First-principles data

| Formula | Space group | Case | Method | Remark | Result |
|---|---|---|---|---|---|
| zinc-blende SiGe | F-43m | vacancy of Si next to interstitial F, an ordered alloy, net spin 0 μB at charge +1 and 1 μB at charge 0 | r2SCAN | the same atoms are lower as another defect; from an extrapolated curve; such barriers missed their lab check, and real ones can be far lower | classical e⁻ capture barrier (CCD curve crossing, q_initial = +1) 1.78 eV |
| m-HfO2 | - | Pd_Hf, total spin moment of 1 μB in the -1 charge state and 0 μB in the -2 charge state, with a metastable structure in the -1 charge state | DD-r²SCAN | a lower electronic state was found; the carrier changes its orbital on the way; from an extrapolated curve; such barriers missed their lab check, and real ones can be far lower | classical e⁻ capture barrier (CCD curve crossing, q_initial = -1) 0.87 eV |
| alpha-quartz SiO2 | P3221 | Pt on Si's site, net spin 1 μB at charge -3 and 0 μB at charge -4 | DD-r²SCAN | one charge is never the lowest (negative U); an unsure charge correction; one vibration describes it poorly; such barriers missed their lab check, and real ones can be far lower | classical e⁻ capture barrier (CCD curve crossing, q_initial = -3) 0.01 eV; Marcus activation energy for electron capture by the defect in charge state -3 0.00 eV |
| monoclinic Ga2O3 | - | N_i, total spin moment of 1 μB in the 0 charge state and 0 μB in the -1 charge state, with a metastable structure in the 0 charge state | HSE06 | the carrier changes its orbital on the way; such barriers missed their lab check, and real ones can be far lower | classical e⁻ capture barrier (CCD curve crossing, q_initial = 0) 0.00 eV; Marcus activation energy for electron capture by the defect in charge state 0 0.00 eV |
| wurtzite GaN | P63mc | N on Ga's site, net spin 0 μB at charge 0 and 1 μB at charge -1, in a metastable form at charge 0 | HSE06 | such barriers missed their lab check, and real ones can be far lower | classical e⁻ capture barrier (CCD curve crossing, q_initial = 0) 0.12 eV; Marcus activation energy for electron capture by the defect in charge state 0 0.03 eV; ΔEb for hole capture, q = -1 (classical, from potential energy curves along the configuration coordinate) 1.37 eV; Marcus-theory energy barrier to hole capture, initial charge -1 0.64 eV |
| 4H-SiC | - | Mo_Si, at the k site of Si, total magnetic moment 0 μ_B for q = +2 and 1 μ_B for q = +1 | DD-r²SCAN | such barriers missed their lab check, and real ones can be far lower | ΔEb for hole capture, q = +1 (classical, from potential energy curves along the configuration coordinate) 0.07 eV; Marcus-theory energy barrier to hole capture, initial charge +1 0.07 eV |
| sapphire (Al2O3) | - | Sb_Al, overall spin moment 0 μB when the defect charge is +2, 1 μB when it is +1 | r2SCAN | one charge is never the lowest (negative U); from an extrapolated curve; such barriers missed their lab check, and real ones can be far lower | classical e⁻ capture barrier (CCD curve crossing, q_initial = +2) 0.49 eV |
| m-ZrO2 | - | Os_Zr, total spin moment of 1 μB in the -3 charge state and 0 μB in the -4 charge state, with a metastable structure in the -4 charge state | HSE06 | one charge is never the lowest (negative U); it has rearranged away from the named sites; such barriers missed their lab check, and real ones can be far lower | classical e⁻ capture barrier (CCD curve crossing, q_initial = -3) 0.13 eV; Marcus activation energy for electron capture by the defect in charge state -3 0.13 eV |
| β-Si3N4 | P6_3/m | Se_N, on N bonded to 3 Si at 1.74 Å on average, magnetization 0 μB per cell at charge +1 and 1 μB per cell at charge 0, not the lowest-energy form at charge 0 | r2SCAN | one charge is never the lowest (negative U); from an extrapolated curve; such barriers missed their lab check, and real ones can be far lower | classical e⁻ capture barrier (CCD curve crossing, q_initial = +1) 0.00 eV; Marcus activation energy for electron capture by the defect in charge state +1 0.02 eV; Marcus-theory energy barrier to hole capture, initial charge 0 0.96 eV |
| diamond cubic Si | Fd-3m | Mn_Si, overall spin moment 3 μB when the defect charge is 0, 4 μB when it is -1 | HISS | may be a broken-symmetry spin state; the carrier changes its orbital on the way; from an extrapolated curve; such barriers missed their lab check, and real ones can be far lower | classical e⁻ capture barrier (CCD curve crossing, q_initial = 0) 0.92 eV; ΔEb for hole capture, q = -1 (classical, from potential energy curves along the configuration coordinate) 1.89 eV |
| InGaZnO4 | P2/m | Tc on Ga's site, with its cations ordered, net spin 1 μB at charge +3 and 2 μB at charge +2 | r2SCAN | one charge would lose its carrier to a band; such barriers missed their lab check, and real ones can be far lower | ΔEb for hole capture, q = +2 (classical, from potential energy curves along the configuration coordinate) 0.33 eV |
| CuAu-I ordered In0.5Ga0.5As | - | V_In, overall spin moment 2 μB when the defect charge is -1, 1 μB when it is -2 | HSE06 | such barriers missed their lab check, and real ones can be far lower | classical e⁻ capture barrier (CCD curve crossing, q_initial = -1) 0.00 eV; Marcus activation energy for electron capture by the defect in charge state -1 0.00 eV; Marcus-theory energy barrier to hole capture, initial charge -2 0.18 eV |